{"compound": "amorphous SiO2 with 4.1 OH per nm²", "system": "etch step (*O)2SiF2 + MeOH(g) → (*O)SiF2(OCH3) + *OH (MeOH breaking the Si-O back bond; once the site has reacted with 1 HF), at the Si that starts bonded to F at 1.57, F at 1.58, O at 1.59 and O at 1.61 Å, whose 1.61 Å bond breaks, 1.45 nm² cell", "method": "r2SCAN+rVV10", "remark": "one patch of a glass that a learned potential made; one site of one small amorphous model; the surface is metastable, as it has a lower form", "Si-O distance at the transition state (a bond that the reaction forms) [Å]": 1.75, "O-H distance at the transition state (a bond that the reaction forms) [Å]": 1.17, "oxygen–hydrogen separation in the transition state for the bond that breaks [Å]": 1.24, "silicon–oxygen separation in the transition state for the bond that breaks [Å]": 1.86, "lower bound on the imaginary frequency of the transition state [cm-1]": 960}
{"compound": "a-Si3N4 (NH2 areal density = 4.3 nm⁻², NH areal density = 4.3 nm⁻²)", "system": "etch step (*N)2Si(OH)2 + H2O(g) → (*N)Si(OH)3 + *NH (H2O breaking the Si-N back bond; once the site has reacted with 1 H2O), fourfold-coordinated Si, initially 1.63/1.66 Å from its O neighbors and 1.75/1.79 Å from its N neighbors, 1.75 Å bond dissociates, 1.16 nm² simulation cell", "method": "r2SCAN+rVV10", "remark": "one patch of a glass that a learned potential made; one site of one small amorphous model; the surface is metastable, as it has a lower form", "Si-O distance at the transition state (a bond that the reaction forms) [Å]": 1.93, "N-H distance at the transition state (a bond that the reaction forms) [Å]": 1.32, "oxygen–hydrogen separation in the transition state for the bond that breaks [Å]": 1.18, "silicon–nitrogen separation in the transition state for the bond that breaks [Å]": 2.03, "lower bound on the imaginary frequency of the transition state [cm-1]": 963}